low-density amorphous InGaZnO4 (5.53 g/cm³), Zn atom (bonded to 4 O; 3.63 Å from the defect) at interstitial H (charge +1; as a hydroxyl; nearest metals Ga at 2.4 Å, In at 2.7 Å, Ga at 2.8 Å, Zn at 2.9 Å and In at 3.5 Å) by LAK on r²SCAN geometries (remark: such values missed their lab check; a learned potential made the glass) -> quadrupole coupling C_Q of ⁶⁷Zn -20.9 MHz